Computed values

Calculations on a Ti vacancy in a stack of amorphous HfO2 between TiN(001) electrodes with 5.2 more O per nm² (in the interfacial atomic layer of the electrode at interface 1, 5 N and 1 O nearest neighbours, areal density 8.6×10¹³ cm⁻²) with HSE06 (remark: one site in one model; includes another atom's leaving its site; a hybrid's energy for a metal is a doubtful reference; not checked against measurements) yield a formation energy at the electrode's Fermi level (against hcp Ti) of 4.29 eV.

Calculations on an oxygen vacancy in an O-rich Mo(110)/a-SiO$_{2}$/Mo(110) stack (1.8 additional O per nm²) (1.6 Å from the outermost atomic plane of the electrode at interface 2, coordinated by 3 Mo and 1 Si, 8.9×10¹³ cm⁻²) with LAK (remark: one site in one model; only metastable here; includes a wider rearrangement of the stack; not checked against measurements) yield a formation energy at the electrode's Fermi level (against O2 molecules) of 4.81 eV and a scavenging energy to move this site's O into the electrode (negative if favourable) (between the electrode's inner atoms) of 3.79 eV.

Calculations on substitutional N at the O site in an amorphous ZrO$_{2}$ stack between TiN(001) electrodes with 5.2 extra O/nm² (2.0 Å from the outermost atomic plane of the electrode at interface 1, coordinated by 1 Ti and 2 Zr, 8.6×10¹³ cm⁻²) with LAK (remark: one site in one model; not checked against measurements) yield a formation energy at the electrode's Fermi level (against N2 molecules and O2 molecules) of 3.65 eV.

Calculations on C substituting for O in a Ti$_{3}$AlC(001)/monoclinic HfO$_{2}$(001)/Ti$_{3}$AlC(001) stack (1.5 Å from the outermost atomic plane of the electrode at interface 1, coordinated by 2 Hf and 1 Ti, 7.5×10¹³ cm⁻²) with HSE06 (remark: one site in one model; the defect moves or rebonds away from this site; run without spin; not checked against measurements) yield a formation energy at the electrode's Fermi level (against graphite and O2 molecules) of 4.42 eV.